compound & space group & case & functional & remark & result \\
\hline
elementary step CH3CCHC(CH3)O* + * → CH3CCHCCH3* + O* on NiAl(100) with Al termination & - & - & harmonic transition-state theory on optB88-vdW//rev-vdW-DF2 & the same calculation in rev-vdW-DF2 missed its lab check on barriers; a lower path, on which other bonds change too, may exist & log10 of the forward rate constant in s⁻¹ at 200 °C 10.0; log10 of the forward rate constant in s⁻¹ at 300 °C 10.5; log10 of the forward rate constant in s⁻¹ at 400 °C 10.9; 300 °C reverse rate constant per site at unit coverages, log10(k/s⁻¹) -2.7 \\
PtSSe (Se-Pt-S from the bottom) on ZrS2 bilayer with both layers on AbC sites & - & sites lettered from the bottom, anions in capitals, strained to a common lattice & DFT (LDA) & not checked against measurements & vdW gap d_vdW (atomic plane to atomic plane) 2.713 Å; electrostatic potential jump from the vacuum below to the vacuum above -591.5 mV; interlayer shear phonon frequency with the layers treated as rigid 24.7 cm-1; wavenumber of the rigid-layer breathing mode 39.0 cm-1 \\
amorphous CaMgSi2O6 & - & reaction Si-O + NH3 → Si-NH2 + H-O of one molecule with one Si-O bond, at one 1.68 Å bond picked as typical, with the attacked Si bonded to 4 O, and the leaving O to 2 Si and 1 Mg at angles of 96° and 126° to the bond & PBE0-D3(BJ) on r2SCAN+rVV10 geometries & barely checked against measurements; a learned potential made the glass; other bonds change too; probably about 0.2 eV too low, to judge by coupled cluster on molecules; the search is unsure in glasses with a metal; includes a lasting rearrangement of the glass & E_TS (vs. free gas + empty glass) 2.03 eV \\
monoclinic ZrO2 & #14 & titanium–carbon defect pair (TiZr–CO), charge -1, spin 1/2, on the O site with 4 Zr at a mean 2.21 Å, about C1 symmetry, nucleus: C with 1 Ti at 1.99 Å and 3 Zr at 2.26 to 2.35 Å, part of the defect and with the most spin & DFT-HSE06 & this charge is never the stable one & ¹³C Fermi contact term a 34.2 MHz; dipolar part of the ¹³C hyperfine interaction, (A∥ − A_iso)/2 56.7 MHz; spin density integrated over the atom's Voronoi cell 0.708 electrons; site-projected net spin of s character (PAW sphere) 0.017 electrons; spin-up minus spin-down p occupation in the atom's PAW sphere 0.342 electrons \\
α-cristobalite SiO2 (101) slab, NH2 coverage 4.9 nm⁻² & - & etch step (*O)3SiF + HF(g) → (*O)2SiF2 + *OH (HF breaking the Si-O back bond), 1.63 nm² cell & transition-state theory on rev-vdW-DF2//r2SCAN+rVV10 & r2SCAN+rVV10 missed its lab check on barriers; the surface is metastable, as it has a lower form & log base 10 of the number of barrier crossings per second per open site from the gas at 250 °C and 1 Torr -4.4; log base 10 of the number of barrier crossings per second per open site from the gas at 600 °C and 1 Torr -1.6; log10 of the rate constant in s⁻¹ for reaction from the adsorbed state at 25 °C -9.6; log10 of the rate constant in s⁻¹ for reaction from the adsorbed state at 250 °C -0.2; log10 of the rate constant in s⁻¹ for reaction from the adsorbed state at 600 °C 4.8 \\
InGaZnO4 in the amorphous phase & - & Ga atom (bonded to 4 O; 2.47 Å from the defect) at an O vacancy holding two H (charge 0; as one H on metal and a hydroxyl; the missing O was bonded to 3 In; nearest metals In at 2.0 Å, In at 2.2 Å, In at 2.3 Å, Zn at 3.0 Å and In at 3.2 Å) & DFT-r2SCAN & such values missed their lab check; a learned potential made the glass; includes a lasting rearrangement of the glass & ⁷¹Ga quadrupolar coupling constant C_Q 18.9 MHz; η_Q 0.46 \\
single Pt atom adsorbed at the B step edge (triangular microfacet) of Mg(0001) & - & - & RPBE & the same calculation in r2SCAN+rVV10 missed its lab check on metal adatoms; the adatom is metastable, as it's lower once it enters or rearranges the surface & E_ads at the step foot (vs. free atom, negative = bound) -5.926 eV \\
atomic Si adsorbed on Si-terminated MnP-type RhSi(011) (axes b < a < c) precovered with 12.6 Si per nm² & - & 1.58 nm² cell & optB88-vdW//rev-vdW-DF2 & the same calculation in rev-vdW-DF2 missed its lab check on clean surfaces; the surface itself rearranges; the search may have missed a lower arrangement of the layer & E_f (vs. SiH4(g), H2(g)) -0.01 eV; weakening of adsorption relative to the clean surface (positive if weaker) 0.46 eV \\
Hf & #194 & In solute & PBEsol on r2SCAN geometries & the same calculation in r2SCAN missed its lab check on differences between solutes & activation energy for vacancy-mediated diffusion at equilibrium, referenced to the most stable site 3.24 eV \\
clean MgO(100) surface & - & Cl atom (in Cl3Ti; bonded to Ti, and to Mg of the surface) of the adsorbed product of the step TiCl4 → TiCl3* + Cl*, coverage 0.71 per nm² & HSE06 ΔSCF on r2SCAN+rVV10 geometries & not checked against measurements; the product may have lower forms & Cl 2p3/2 core-electron binding energy shift (ΔCEBE) relative to Cl bound to Ti in an isolated TiCl4 molecule -3.56 eV \\
interstitial Ga near the interface of amorphous SiO2 on amorphous InGaZnO4 (model 2) & - & 2.3 Å into the amorphous SiO2 from interface 2, bonded to 5 O at charge +3, bonded to 1 O at charge +1 & TASK & one site in one model; a metastable level in HSE06; its depth differs with its charge; the same calculation in HSE06 missed its lab check & thermodynamic charge-state transition energy (+2/+1) measured from the valence band top of amorphous InGaZnO4 1.28 eV \\
aqueous-phase hydrolysis of the Hf-O linkage by H3O⁺ in the Hf(OH)3-OHf(OH)3 cluster representing HfO2 & - & 4 further explicit waters, etchant at 1 mol/L, hydrolysis & ωB97M-V/C-PCM//B3LYP-D4 & this method missed its lab check; includes the metal's uptake of water; the metal may hold too few waters; forms with a further bridge, which can be much lower, were left out & Gibbs energy change ΔG for forming the prereaction complex from the separated reactants at 25 °C -196.6 kJ/mol; ΔG_TS relative to the free reactants for Hf–O bond scission at 25 °C -128.4 kJ/mol; relative Gibbs energy of the post-reaction complex (25 °C, separated reactants as zero) -183.3 kJ/mol \\
C-substituted GaP (F-43m, 1.56% C occupancy on the Ga site, 3.9×10²⁰ cm⁻³) & - & periodic array of neutral dopants, at the undoped r2SCAN lattice, no spin-orbit coupling & LAK on r2SCAN geometries & not checked against measurements & doping-induced shift of the lowest majority-spin CBM sublevel -0.061 eV; spectral weight of the lowest-energy component of the split conduction band edge E_c for majority-spin electrons 61 %; shift ΔE of the second-lowest CBM-derived majority-spin level upon doping 0.090 eV; spectral weight of the second-lowest component of the split conduction band edge, spin majority 29 % \\
zinc-blende ZnS & - & nitrogen at the sulfur position (NS), net spin 1 μB at charge 0 and 0 μB at charge -1 & DFT-HSE06 & from an extrapolated curve; such values missed their lab check & relaxation energy in charge state 0, from the equilibrium geometry of charge state -1 0.45 eV \\
ZB InP & - & phosphorus–phosphorus defect pair (PIn–PIn), charge 0 & DFT-r2SCAN & - & In Bader charge averaged over 2 atoms located 3.4 Å from the center of the defect 0.82 e; Bader atomic charge at a single P site (distance to defect centre: 3.6 Å) -0.59 e; Bader atomic charge at a single P site (distance to defect centre: 3.7 Å) -0.58 e; Bader atomic charge at a single P site (distance to defect centre: 4.0 Å) -0.59 e; Bader atomic charge at a single In site (distance to defect centre: 4.1 Å) 0.83 e; Bader atomic charge at a single P site (distance to defect centre: 4.7 Å) -0.82 e \\
the reaction Ti(CH3)Cl3* → Ti(CH3)Cl2* + Cl* on Si-terminated C54-TiSi2(111) precovered with 8.8 CH3 per nm² & - & 1.36 nm² cell & RPBE//rev-vdW-DF2 & the barrier may be too high, as the path starts above the reactants' lowest state; the surface itself rearranges; the layer rearranges into a higher form than its reference, and a lower one may exist; may include a further rebuilding of the surface & transition-state level on the energy profile, with the gas-phase reactant as zero 3.57 eV \\